Simulation summary

DFT-r2SCAN predicts that bismuth grain-boundary diffusion along the CSL Σ5 (310)[001] symmetric tilt boundary in face-centred cubic rhodium (remark: this method missed its lab check) has a migration barrier of the pair of substitutional Bi and a vacancy on Rh sites (along [001]) of 1.68 eV and a migration barrier of the pair of substitutional Bi and a vacancy on Rh sites (along [1-30]) of 1.78 eV.